Within r2SCAN + Boltzmann transport with electron-phonon scattering, Ti2Ag (I4/mmm) (remark: this method missed its lab check) is found to have a phonon-limited electrical resistivity along a at 295 K of 25.7 μΩ·cm, a phonon-limited electrical resistivity along c at 295 K of 17.8 μΩ·cm, a phonon-limited electrical resistivity at 295 K from the direction-averaged conductivity of 22.4 μΩ·cm and an electron mean free path λ at 295 K, from the ρλ product and the phonon-limited resistivity of 6.61 nm.

Heusler Pd2ScAl (Fm-3m) was studied in RPBE + Boltzmann transport with electron-phonon scattering (remark: the same calculation in r2SCAN missed its lab check; the lattice has imaginary phonons at 295 K in one or more functionals), where its resistivity due to electron-phonon scattering at 295 K equals 21.4 μΩ·cm and its electron mean free path λ at 295 K, from the ρλ product and the phonon-limited resistivity equals 4.59 nm.

TiAl3-type Ga3Ta was studied in r2SCAN + Boltzmann transport with electron-phonon scattering (remark: this method missed its lab check), where its phonon-limited electrical resistivity along a at 295 K equals 25.6 μΩ·cm, its phonon-limited electrical resistivity along c at 295 K equals 30.3 μΩ·cm, its phonon-limited electrical resistivity at 295 K from the direction-averaged conductivity equals 27.0 μΩ·cm and its electron mean free path λ at 295 K, from the ρλ product and the phonon-limited resistivity equals 16.4 nm.

Within r2SCAN + SOC + Boltzmann transport, CNb2Sn MAX phase (remark: the same calculation in r2SCAN missed its lab check) is found to have a phonon-limited electrical resistivity along a at 295 K of 14.3 μΩ·cm, a phonon-limited electrical resistivity along c at 295 K of 32.4 μΩ·cm and a direction-averaged phonon-limited resistivity at 295 K of 17.6 μΩ·cm.

Within PBEsol + Boltzmann transport with electron-phonon scattering, LaGa2 (P6/mmm) (remark: the same calculation in r2SCAN missed its lab check; the lattice has imaginary phonons at 295 K in one or more functionals; the phonons aren't converged) is found to have a phonon-limited electrical resistivity along a at 295 K of 46.2 μΩ·cm, a phonon-limited electrical resistivity along c at 295 K of 100 μΩ·cm, a phonon-limited electrical resistivity at 295 K from the direction-averaged conductivity of 56.3 μΩ·cm and an electron mean free path λ at 295 K, from the ρλ product and the phonon-limited resistivity of 2.94 nm.

Within r2SCAN + SOC + Boltzmann transport, CsCl-type AlOs (remark: the same calculation in r2SCAN missed its lab check) is found to have a resistivity due to electron-phonon scattering at 295 K of 7.75 μΩ·cm, a resistivity due to electron-phonon scattering at 373 K of 9.98 μΩ·cm and a resistivity due to electron-phonon scattering at 673 K of 18.4 μΩ·cm.

B20 PtAl (P213) was studied in r2SCAN + Boltzmann transport (remark: this method missed its lab check), where its resistivity due to electron-phonon scattering at 295 K equals 22.5 μΩ·cm, its resistivity due to electron-phonon scattering at 373 K equals 28.8 μΩ·cm and its resistivity due to electron-phonon scattering at 673 K equals 51.5 μΩ·cm.

Within r2SCAN + Boltzmann transport with electron-phonon scattering, beta-SiZr (axis convention c < a < b) (remark: this method missed its lab check) is found to have a phonon-limited electrical resistivity along a at 295 K of 14.5 μΩ·cm, an electrical resistivity due to phonon scattering at 295 K, current along b of 14.0 μΩ·cm, a phonon-limited electrical resistivity along c at 295 K of 11.0 μΩ·cm, a phonon-limited electrical resistivity at 295 K from the direction-averaged conductivity of 12.9 μΩ·cm and an electron mean free path λ at 295 K, from the ρλ product and the phonon-limited resistivity of 17.9 nm.